GGA-PBE run on Mo3B2 (space group P4/mbm), (100) surface, 9.0 Å film finished: average distance from each atom to its closest neighbor = 2.122 angstrom, extent of the slab's atomic coordinates along the surface normal = 7.709 angstrom, shortest nearest-neighbor distance = 1.789 angstrom